Task: estimate the N12 result for SiCl2F3I (space group Cmce) (at 0.5 GPa).
Answer: hole conductivity effective mass (directional harmonic mean) 1.407 m0

Task: estimate the r2SCAN+rVV10 result for triclinic C₄H₁₀Br₂CuN₁₀ (space group P1̄) (P = 8 GPa).
Answer: hole conductivity effective mass (directional harmonic mean) 2.685 m0 and largest local spin magnetic moment μ_spin 0.593 μ_B

Task: estimate the DFT-LDA result for Sr2Ca4SeTe5 (space group C2/m).
Answer: hole conductivity effective mass (directional harmonic mean) 0.329 m0

Q: What does TASK give for monoclinic CsRbO₂ (space group C2) (C2-ordered, unlike-pair fraction 62%)?
A: The hole conductivity effective mass (directional harmonic mean) is 5.048 m0.

Task: estimate the TM result for tetragonal Tl₂CdSiS₄ (space group I4̄2m) (lattice parameters set to Tl₂CdGeS₄ values).
Answer: hole conductivity effective mass (directional harmonic mean) 0.746 m0

Q: What does GGA-PBEsol give for Cd3Hg2Zn3S8 (space group P3m1) (-1% uniaxial strain along [0001])?
A: The hole conductivity effective mass (directional harmonic mean) is 0.267 m0, the strain energy is 0.663 meV per atom and the σ (uniaxial, tension positive) is -0.855 GPa.

Task: estimate the vdW-DF3-opt1 result for cubic RbTaO₃ (rubidium tantalate) (space group Pm3̄m) (remark: doubtful).
Answer: hole conductivity effective mass (directional harmonic mean) 1.432 m0

Q: What does mBEEF give for monoclinic CsKLaBiSe₄ (space group P2/m)?
A: The hole conductivity effective mass (directional harmonic mean) is 0.840 m0.

Q: What does r2SCAN meta-GGA give for tetragonal CuAlSiO₄ (space group I4̄)?
A: The hole conductivity effective mass (directional harmonic mean) is 8.748 m0, the modulus of rigidity (Hill average) is 35.97 GPa, the isotropic Young's modulus in the Voigt–Reuss–Hill (VRH) scheme is 96.05 GPa, the elastic stiffness coefficient c11 is 120.7 GPa and the elastic stiffness coefficient c12 is 70.01 GPa.

Q: What does GGA-PBEsol give for rhombohedral MgCdZn₂O₄ (space group R3m) (+3% biaxial strain parallel to (112̄0)) (remark: doubtful: the gap is so narrow that the bands may be inverted)?
A: The hole conductivity effective mass (directional harmonic mean) is 0.321 m0.

Task: estimate the optB88-vdW result for rhombohedral ZnCd₄S₃Se₂ (space group R3m).
Answer: hole conductivity effective mass (directional harmonic mean) 0.312 m0

Q: What does GGA-PBEsol give for BaScAgSe3 (space group P21/m) (-1.6% biaxial strain in the (001) plane)?
A: The hole conductivity effective mass (directional harmonic mean) is 0.364 m0, the strain energy is 2.913 meV per atom and the average of the two in-plane principal stresses (tension taken as positive) is -1.058 GPa.

Q: What does GGA-PBEsol give for tetragonal Zn₂TeSe (space group P4̄m2)?
A: The hole conductivity effective mass (directional harmonic mean) is 0.194 m0.

Task: estimate the DFT-LDA result for half-Heusler HfPtPb.
Answer: hole conductivity effective mass (directional harmonic mean) 0.288 m0, modulus of rigidity (Hill average) 60.96 GPa, isotropic Young's modulus in the Voigt–Reuss–Hill (VRH) scheme 161.1 GPa, elastic stiffness coefficient c11 218.9 GPa and elastic stiffness coefficient c12 116.0 GPa

Task: estimate the GGA-PBEsol result for monoclinic ScGa₂AlN₄ (space group Pm) (remark: doubtful).
Answer: hole conductivity effective mass (directional harmonic mean) 0.629 m0

Task: estimate the r2SCAN meta-GGA result for monoclinic Cu₄Al₂InBS₈ (space group C2) (-0.5% biaxial strain parallel to (001)).
Answer: hole conductivity effective mass (directional harmonic mean) 0.940 m0, strain energy 0.501 meV per atom and average of the two in-plane principal stresses (tension taken as positive) -0.824 GPa